Calculated properties

Compound  Space group  Functional  E_f [eV per atom]
Be₅Co  F4̄3m, #216  TPSS  -0.18
HgCdSSe  P6₃mc, #186  HSE06  -0.51